DFT results

According to r²SCAN+rVV10, GaSiCl₃ (space group #10) has a volumetric mass density of 2.48 g/cc, a formation energy ΔEcp relative to the most competing phases of 87 meV/atom and an atomisation energy per atom of 3.40 eV/atom. According to r²SCAN+U, Ba2Co3O7 (space group P-421m) has a volumetric mass density of 4.82 g/cc.